MnSiF6 (manganese hexafluorosilicate) (No. 148), V_{Si} (q = 0) by r²SCAN → change of the net moment by a vacancy 0.01 μB
Na3AgIn2 (No. 227), V_{In} (q = 0) by r²SCAN → change of the net moment by a vacancy 0.22 μB